DFT results

formula & symmetry & functional & atomic volume [Å³/atom] \\
\hline
Sc3PdZn2 & P-3m1 & DFT-r2SCAN & 18.2 \\